monolayer α-In2Se3-type Ga2SSe2 whose planes run S, Ga, Se, Ga, Se from the bottom, relaxed from a polar start, fourfold metal below and sixfold above
functional: HSE06 on r²SCAN+rVV10 geometries
remark: not checked against measurements
theoretical band-gap energy: 1.53 eV

O_As near the Al2O3/As-terminated In0.5Ga0.5As(001) interface, 9.4 Å into the In0.5Ga0.5As from interface 2, the lower As-terminated (001) face of In0.5Ga0.5As against Al2O3, at a site bonded to 2 Ga + 2 In
functional: r²SCAN
remark: one site in one model; shallow levels aren't counted
stable charge state for E_F from E_V to E_C in In0.5Ga0.5As: 1 e

gaseous Y(SMe)3, name: tris(methanethiolato)yttrium
functional: G0W0@ωB97X-D3(BJ)//ωB97X-D3(BJ)
remark: not checked against measurements
vertical ionization energy from occupied level 7 (counted from the HOMO, degenerate levels as one): 15.2 eV
vertical ionization energy from occupied level 8 (counted from the HOMO, degenerate levels as one): 19.6 eV
vertical ionization energy from occupied level 9 (counted from the HOMO, degenerate levels as one): 23.9 eV
vertical ionization energy from occupied level 10 (counted from the HOMO, degenerate levels as one): 32.6 eV

CH3CH2I on the (0001) surface of ruthenium precovered with 9.8 oxygen atoms per nm², 1.02 nm² cell
functional: RPBE//rev-vdW-DF2
remark: the same calculation in rev-vdW-DF2 missed its lab check on clean surfaces
adsorption energy E_ads (negative = bound): -0.13 eV
adsorption energy difference from the bare surface (positive if weaker): 0.32 eV

InAl3As4 [P-43m], interstitial F, an ordered alloy, with the pure elements as reservoirs
functional: r²SCAN with HSE06 band edges
remark: a lower state may be missing; not checked against measurements
formation energy (E_F = E_g/2): -3.13 eV
favoured charge state with the Fermi energy at the middle of the band gap: -1 e

amorphous In-Ga mixed oxide with a molar In-to-Ga ratio of 3:1, In atom (bonded to 5 O; to 6 O without the defect; 2.58 Å from the defect) at an O vacancy holding one H (charge +1; as H on metal; the missing O was bonded to 3 In and 1 Ga; nearest metals In at 2.0 Å, In at 2.4 Å, Ga at 2.5 Å, In at 2.6 Å and In at 2.8 Å)
functional: r²SCAN
remark: such values missed their lab check, which had only other elements; a learned potential made the glass; includes a lasting rearrangement of the glass; the sign means little, as η is near 1
¹¹⁵In nuclear quadrupole coupling constant (C_Q): -256 MHz
η_Q: 0.99

baddeleyite (ZrO2), aluminum–carbon complex (AlZr–CO), charge +2, at a 3-fold site of O, C1 symmetry
functional: RPBE at r²SCAN's lattice
average C–O bond length over 2 bonds to the defect C: 1.369 angstrom
average Al–O bond length over 3 bonds to the defect Al: 1.872 angstrom

thermal atomic layer deposition of NiAl from Ni(CO)4, followed by AlI3 and then H2, on the mixed Al/Ni-terminated NiAl(110) surface, doses: 10 Pa for 2 s then 100 Pa for 10 s then 100 Pa for 10 s, with 5 s purges
functional: a mean-field microkinetic model on rev-vdW-DF2 (worse than guessing on published processes)
remark: this model missed its lab check; growth from the precursor alone may be false; the model has no sink for the precursor's carbon, so any that stays limits growth; unlimited, CVD-like growth from an endless supply of gas, off the film's composition, with solid C favoured
net per-cycle Ni growth at 100 °C: 15 atoms/nm²
net per-cycle Ni growth at 200 °C: 6800 atoms/nm²
net per-cycle Al growth at 300 °C: 5.4 atoms/nm²
net per-cycle Ni growth at 300 °C: 170000 atoms/nm²

surface-fluorinated bixbyite In2O3(111) (F coverage: 3.4 atoms/nm²), reaction In* + F* + Htfac(g) → In(tfac)* + HF(g) (tfac = trifluoroacetylacetonate) at a top In atom (originally bonded to 3 O and 3 F), 1.78 nm² cell
functional: RPBE//r²SCAN+rVV10
remark: not checked against measurements; a state may be metastable
ΔE of ligand uptake: 0.90 eV

Cl transfer from adsorbed SiClI to the Ni/Si-terminated NiSi(010) surface (unit cell with b < a < c) to give SiI* and Cl*
functional: rev-vdW-DF2
remark: this method missed its lab check
forward barrier E_a,fwd, referenced to the adsorbed reactant: 0.61 eV

bare AlN(10-10) surface, surface Al atom (bonded to 4 N, and to W of the adsorbate; 1.1 Å below the adsorbate-free surface's top heavy atom) beside reacted W(NtBu)2(NMe2)2 (split into C10H24N3W (on Al and N) and C2H6N (on Al)), coverage 0.59 per nm²
functional: PBEsol ΔSCF on r²SCAN+rVV10 geometries
remark: its lab check passed, but had no case like this; its calibration, in a metal, may not carry over; other products may be lower
Al 2p3/2 binding energy (referenced to the vacuum level of the adsorbate-free surface, calibrated to one measured line): 77.60 eV

3C-SiC [No. 216], ruthenium on the silicon site (RuSi), 3C polytype, charge +1, spin 1/2, about D2d symmetry, nucleus: Si with 4 C at 1.88 to 1.90 Å, 3.12 Å from the atom with the most spin, mean of 8 alike
functional: HSE06
local spin population from Voronoi analysis: 0.005 electrons
integrated s spin density inside the atomic PAW sphere: 0.001 electrons
spin-up minus spin-down p occupation in the atom's PAW sphere: 0.003 electrons

Mo [Im-3m], cleavage through a sheet of Zn on Mo sites in the (100) plane, 2.52 Zn per nm² or 1 per 4 primitive cells of the plane, neutral cell, cut between atomic planes 1.58 Å apart, with Zn on the relaxed surface after cleaving
functional: r²SCAN
remark: r2SCAN probably overstates the clean faces' magnetism
partial charge on zinc from Bader analysis: -0.20 e
shortest Zn-Mo interatomic distance: 2.716 angstrom
signed perpendicular distance Δz of Zn above the outermost atom of the host: 0.18 angstrom

β-Ga2O3 (C2/m) with Nb on 1.67% of the Ga sites (6.3×10²⁰ cm⁻³), periodic array of neutral dopants, site beside 6 O, at the undoped r2SCAN lattice, site symmetry m, no spin-orbit coupling
functional: LAK on r²SCAN geometries
remark: not checked against measurements; dopant states pin the Fermi level, so the carrier count is an estimate
change in VBM energy due to doping, with the host atom cores as reference: -0.028 eV
spectral weight retained by the valence band edge: 98 %
Nb character of the VBM: 0.0 %
E_v(minority spin) − E_v(majority spin): 0.001 eV
CBM shift upon doping, with host-core alignment: 0.035 eV
spectral weight retained by the conduction band edge: 97 %

epitaxial Al0.25Ga0.75N on GaN(0001) with no misfit strain relaxation, N atom (bonded to 4 Ga at 1.92 to 1.97 Å; 3.2 Å from the defect's centre; 4.2 Å into the GaN from the interface at the Ga face (0001) of GaN) at an N vacancy (charge -1; 4.2 Å into the GaN from the interface at the Ga face (0001) of GaN) in a stack
functional: PBEsol ΔSCF on HSE06 geometries
remark: atoms' shifts narrowly missed their lab check; one small model of the interface; the alloy is an ordered stand-in
ΔBE (N 1s, same atom, with defect minus without): -0.56 eV
initial-state contribution to the N 1s core-level shift relative to the same atom without the defect: -0.44 eV
N 1s ΔBE, final-state part (with defect minus without, same atom): -0.12 eV

transition state of the gas-phase ligand exchange Ru(acac)2(CO)2 + AlCl3 → Ru(acac)Cl(CO)2 + Al(acac)Cl2, singlet path, step 2 of 2; acac: acetylacetonate
functional: ωB97X-D3(BJ)
absolute frequency of the imaginary mode: 32 cm^-1
sum of Hirshfeld charges on the atoms of the first reactant: 0.37 e

amorphous HfO2 slab, bare before O was replaced by 2 Cl at 0.8 per nm², recoil ejection of HfCl from the surface, kick along the outward normal to the group HfCl as a whole with ligands that it shared with its neighbours, which has 5 Hf-O and 1 Cl-Hf bonds to the surface and whose Hf lies 1.50 Å below the highest atom, 1.19 nm² cell at 0 K, one trajectory after a recoil of 20.46 eV
functional: r²SCAN molecular dynamics
remark: a learned potential made the glass
ΔE_pot(t = 110.76 fs): 11.52 eV
ΔE_pot(t = 137.45 fs): 12.93 eV
ΔE_pot(t = 163.75 fs): 13.14 eV
ΔE_pot(t = 194.62 fs): 13.95 eV
ΔE_pot(t = 231.51 fs): 15.25 eV
ΔE_pot(t = 273.51 fs): 15.44 eV

extra hydrogen atom in an interstitial position near the boundary between HfO2 (amorphous) and WSe2 (monolayer), 5.3 Å into the amorphous HfO2 from interface 1, bonded to 1 O at charge +1, bonded to 3 Hf at charge -1
functional: HSE06+D3(BJ)
remark: one site in one model; its depth differs with its charge; this method missed its lab check
defect effective U parameter centered on charge state 0: -3.52 eV

trigonal Ni2Al3 [No. 164], F at a vacancy trap on the Al sublattice, the lowest of the inequivalent Al sites
functional: r²SCAN+rVV10 on rescaled r²SCAN geometries
remark: not checked against measurements; includes the vacancy's move to another kind of site
base-10 logarithm of the number of vacancies per host atom needed to bind half of the fluorine atoms at 100 °C: -11.2
base-10 logarithm of the number of vacancies per host atom needed to bind half of the fluorine atoms at 400 °C: -6.5
base-10 logarithm of the number of vacancies per host atom needed to bind half of the fluorine atoms at 800 °C: -4.4

bare AlN(10-10) surface, neutral Sb atom on N's site, 1.23 nm² cell
functional: r²SCAN+rVV10
remark: includes a rearrangement of the surface
Bader charge of Sb in the topmost layer: -1.90 e
q(Sb) from Bader partitioning, layer 3: -2.18 e
antimony Bader charge, fourth atomic layer: -2.16 e

gas-phase ligand exchange Ir(EtCp)(CO)2 + AlCl3 → IrCl(CO)2 + Al(EtCp)Cl2
functional: transition-state theory with Eckart tunneling on ωB97M-V//ωB97X-D3(BJ)
remark: not checked against measurements; in ωB97M-V at 300 °C it's limited by the products' separation, so only an upper bound; the pair may be trapped as a complex
log₁₀[k_∞(100 °C)/(cm³ molec⁻¹ s⁻¹)]: -30.2
log₁₀[k_∞(200 °C)/(cm³ molec⁻¹ s⁻¹)]: -25.6
log₁₀[k_∞(300 °C)/(cm³ molec⁻¹ s⁻¹)]: -22.6
log₁₀[k_∞(400 °C)/(cm³ molec⁻¹ s⁻¹)]: -20.5

initially bare Co(0001), after adsorbing 19.0 Cl per nm², removal of one surface atom as Co(g), 0.63 nm² cell
functional: rev-vdW-DF2//r²SCAN+rVV10
remark: not checked against measurements; a lower structure may exist; a rebuilt layer, which a real surface needn't reach; an upper bound; may include the layer's own relaxation
energy cost of removal at the easiest site found, with any ligands abstracted from the surface: 4.91 eV

O/GaAs(110) with 0.7 O atoms nm⁻² adsorbed on the originally clean surface, reaction 1/2 O2(g) → O(surface), 1.35 nm² cell
functional: RPBE//r²SCAN+rVV10
remark: r2SCAN+rVV10 missed its lab check on metals; a rebuilt layer, which a real surface needn't reach
avg. reaction energy, zero to current coverage: -1.70 eV

NaCl-type YS
functional: RPBE + Boltzmann transport
remark: the same calculation in r2SCAN missed its lab check
intrinsic (phonon-limited) resistivity ρ at 295 K: 30.1 μΩ·cm
intrinsic (phonon-limited) resistivity ρ at 373 K: 38.4 μΩ·cm